DFT results

formula, system, method, remark, single stable charge state over the full range of EF in the Si gap [e]
interstitial H near the interface of SiO2 on Si(001) under 1.5% biaxial tension, "0.4 Å into the amorphous SiO2 from interface 1, bonded to 1 Si at charge +1, bonded to 1 H at charge -1", DFT (r2SCAN), one site in one model; shallow levels aren't counted; includes a wider rearrangement of the stack, 1
Si₄O₅N₂ on (001) silicon, "Si dangling bond (backed by three Si, a model of the Pb1 centre) with B in place of the Si near the interface, 1.1 Å into the Si from interface 2", DFT (r2SCAN), one site in one model; shallow levels aren't counted, 0.00
interstitial O near the HfO₂/Si(001) interface, "3.5 Å into the Si from interface 1, the upper (001) face of Si against HfO2, bonded to 2 Si at charge 0", hybrid DFT (HSE06), one site in one model; shallow levels aren't counted, 0.00
O vacancy near the interface of HfO₂/SiO₂ on Si(110), "2.2 Å into the amorphous SiO2 from interface 2, the first interface of SiO2 with HfO2, at a site bonded to 1 Hf + 1 Si", TASK, one site in one model; shallow levels aren't counted, 0.00